First-principles data

monoclinic ZrO2 [P21/c], Mg on Zr's site next to Ta on Zr's site, charge -1; r²SCAN (remark: such values missed their lab check); initial-state ΔE_B(O 1s), defective minus perfect crystal, for a single atom 3.1 Å from the defect centre (lower signed value of 2 site types there) -0.68 eV; initial-state O 1s core-level binding energy shift relative to the pristine crystal for an atom 3.1 Å from the defect center (higher value of 2 inequivalent site types at that distance) 0.14 eV; initial-state ΔE_B(O 1s), defective minus perfect crystal, for a single atom 3.2 Å from the defect centre (lower signed value of 2 site types there) -0.60 eV; initial-state O 1s core-level binding energy shift relative to the pristine crystal for an atom 3.2 Å from the defect center (higher value of 2 inequivalent site types at that distance) -0.01 eV; ΔE_B(O 1s) w.r.t. perfect bulk (initial-state approx., 1 atom, 3.8 Å from defect center) 0.05 eV; ΔE_B(O 1s) w.r.t. perfect bulk (initial-state approx., 1 atom, 3.9 Å from defect center) -0.46 eV
α-alumina [R-3c], (Ca_Al + N_O) complex, charge 0; r²SCAN (remark: such values missed their lab check); ΔE_B(O 1s) w.r.t. perfect bulk (initial-state approx., 1 atom, 2.4 Å from defect center) -0.46 eV; O 1s BE shift vs. the defect-free crystal in the initial-state approximation (single atom 2.6 Å from the defect centre, 3rd highest in value of 3 environments at this distance) -0.64 eV; O 1s BE(defective) − BE(pristine), initial state only, single atom, 2nd highest value of 3 kinds of site at 2.6 Å from the defect centre -0.23 eV; O 1s binding energy shift from the defect-free crystal in the initial-state approximation, for one atom 2.6 Å from the defect centre (highest value of 3 site types at this distance) 2.40 eV; initial-state O 1s core-level binding-energy shift relative to the perfect crystal, averaged over 2 atoms 2.8 Å from the defect center -0.82 eV; ΔE_B(O 1s) w.r.t. perfect bulk (initial-state approx., 1 atom, 2.9 Å from defect center) -0.06 eV
cubic yttrium oxide, (Al_Y + Ge_Y) complex, charge -1, on the Y site with 6 O at 2.25 to 2.33 Å and the Y site with 6 O at 2.28 Å; r²SCAN (remark: such values missed their lab check); ΔE_B(O 1s) w.r.t. perfect bulk (initial-state approx., 1 atom, 3.5 Å from defect center) -0.80 eV; ΔE_B(O 1s) w.r.t. perfect bulk (initial-state approx., 1 atom, 3.7 Å from defect center) -0.09 eV; ΔE_B(O 1s) w.r.t. perfect bulk (initial-state approx., 1 atom, 3.8 Å from defect center) 0.17 eV; ΔE_B(O 1s) w.r.t. perfect bulk (initial-state approx., 1 atom, 4.4 Å from defect center) -0.92 eV; ΔE_B(O 1s) w.r.t. perfect bulk (initial-state approx., 1 atom, 5.0 Å from defect center) -0.50 eV; ΔE_B(O 1s) w.r.t. perfect bulk (initial-state approx., 1 atom, 5.4 Å from defect center) -0.43 eV
monoclinic HfO2 [P21/c], C on O's site next to Y on Hf's site, charge +3, on the O site with 3 Hf at 2.04 to 2.14 Å; r²SCAN (remark: such values missed their lab check); ΔE_B(O 1s) w.r.t. perfect bulk (initial-state approx., 1 atom, 4.3 Å from defect center) 0.69 eV; ΔE_B(O 1s) w.r.t. perfect bulk (initial-state approx., 1 atom, 4.5 Å from defect center) 0.87 eV; ΔE_B(O 1s) w.r.t. perfect bulk (initial-state approx., 1 atom, 4.8 Å from defect center) 0.76 eV